First-principles data

[DFT-r2SCAN] monoclinic HfO₂ (P2₁/c), substitutional N impurity at the O site, O site, CN = 3 (Hf), d_avg = 2.08 Å, M = 1 μB (q = 0), 0 μB (q = -1), metastable at q = -1 (remark: one charge is never the lowest (negative U); the host also self-traps holes; such energies were too low in their lab check): vertical photoluminescence energy for hole capture at charge -1 = 0.39 eV, E_opt (vertical), hole photoionization to the valence band from charge 0 = 2.51 eV
[DFT-r2SCAN] quartz (O₂Si) (P3₂21), substitutional Os impurity at the Si site, μ_tot(q = -1) = 3 μB, μ_tot(q = -2) = 2 μB, q = -1 in a metastable atomic configuration (remark: such energies were too low in their lab check): vertical photoluminescence energy for electron capture at charge -1 = 0.59 eV, vertical absorption energy for exciting an electron from the defect at charge -2 to the conduction band = 3.13 eV, vertical photoluminescence energy for hole capture at charge -2 = 3.48 eV, E_opt (vertical), hole photoionization to the valence band from charge -1 = 6.02 eV